Simulation summary

DFT (r2SCAN) run on rhombohedral LaAlO3 (R-3c), Mg on Al's site next to N on O's site, charge +2, atom: Al with 4 O at 1.72 to 1.96 Å and 1 N at 1.84 Å, 1.8 Å from the defect finished: ground-state q_Bader(Al) = 2.47 e, defect-induced change in the Bader charge on aluminum = -0.05 e
DFT (r2SCAN) run on wurtzite AlN (P63mc), Ca on Al's site next to a vacancy of N, charge 0 (remark: the vacancy's electrons may be shared out unevenly) finished: mean Bader charge on the 2 Al atoms in the lower-valued of 2 groups at 2.4 Å from the defect centre = 1.81 e, Al QTAIM charge (single atom, 2.4 Å from the defect centre, higher-valued of 2 site types there) = 2.00 e, mean QTAIM charge q(N) of 3 atoms 2.7 Å from the centre of the defect = -2.31 e, N Bader charge (one atom, 2.8 Å from the defect center) = -2.39 e, mean QTAIM charge q(N) of 4 atoms 3.2 Å from the centre of the defect = -2.40 e, mean QTAIM charge q(Al) of 2 atoms 3.3 Å from the centre of the defect = 2.40 e
DFT (r2SCAN) run on monoclinic hafnium dioxide, tungsten–aluminum defect pair (WHf–AlHf), charge +1, atom: Al with 6 O at 1.85 to 2.16 Å, part of the defect finished: ground-state q_Bader(Al) = 2.52 e
r2SCAN on r2SCAN+rVV10 geometries run on chlorine-passivated α-Al₂O₃(0001), 5.1 terminal Cl + 5.1 bridging OH per nm², surface Al atom (bonded to 3 O, and to N of the adsorbate; 2.2 Å below the adsorbate-free surface's top heavy atom) beside the adsorbed product of the step O-H* + SiH(NMe2)3 → O-SiH(NMe2)2* + HNMe2, coverage 0.73 per nm² (remark: the product may have lower forms) finished: ground-state partial charge on Al from Bader analysis = 2.47 e, Al Bader charge (core-hole state, incl. hole charge) = 2.91 e